Calculated properties

Au(Sc)× (site 3 of 3) in AuCo2Sc5 (Fmmm) (32-atom host supercell, chemical potentials taken from the elemental phases) was studied in PBEsol, where its formation energy equals -0.18 eV.

NbLaPO (P4/nmm) was studied in WC, where its density of states within about 0.4 eV of the Fermi level equals 0.398 states/eV per atom.